Compound & Symmetry & System & Method & Remark & Result \\
\hline
TiN & Fm-3m & ordered alloy with S on 1 of 8 N sites, neutral Ti8N7S cell of symmetry Fm-3m, in tension along [100], other stresses relaxed & GGA-PBEsol & - & tensile Cauchy stress σ at a strain of 1% 5.16 GPa; tensile Cauchy stress σ at a strain of 2.5% 11.9 GPa; tensile Cauchy stress σ at a strain of 5% 20.7 GPa; tensile Cauchy stress σ at a strain of 7.5% 26.8 GPa; tensile Cauchy stress σ at a strain of 10% 29.7 GPa; tensile Cauchy stress σ at a strain of 12.5% 30.6 GPa \\
6-atom iron nucleus on the surface of monolayer WS$_{2}$ & - & no chemical reaction with the support & HSE06+D3(BJ)//r²SCAN+rVV10 & the same calculation in r2SCAN+rVV10 missed its lab check; the flat form isn't level & heaped or upright form energy, taken relative to the flat-lying form -0.92 eV \\
slab model of the orthorhombic Pca21 Hf$_{0.5}$Zr$_{0.5}$O$_{2}$ (011) surface (free-standing, 8 cation layers) & - & c-axis polar, Hf and Zr planes alternating, in-plane biaxial strain of -1.5%, 1 × (OH⁻ on +P, H⁺ on −P) per 36 Å² cell & HSE06 on r²SCAN+rVV10 geometries & not checked against measurements; the bare film is only metastable; sensitive to the arrangement of H & ionisation potential shift relative to the clean slab (measured from the bulk valence band maximum, averaged over the two faces) 0.51 eV \\
gas-phase dissociative ionization e⁻ + HNsBu2 → CH3CHNHCH(CH3)CH2CH3⁺ + C2H5 + 2 e⁻ & - & parent molecule: di-sec-butylamine & CCSD(T)//ωB97X-D3(BJ) & - & thermochemical reaction threshold ΔE(0 K) 8.46 eV \\